## tetragonal (P42/nmc) HfO2 doped with Mo on 12.5% of the cation sites and charge-compensating vacancies on 6.25% of the cation sites, 0 GPa, Hf26Mo4O64 quasirandom supercell, single configuration
r2SCAN+rVV10 results
remark: the tetragonal cell is distorted, and is tetragonal only on average
Mo effective coordination number: 4.8
mean interatomic distance from Mo to its bonded neighbors: 1.848 angstrom
Hf effective coordination number: 6.7
mean interatomic distance from Hf to its bonded neighbors: 2.132 angstrom
O effective coordination number: 2.9
mean interatomic distance from O to its bonded neighbors: 2.070 angstrom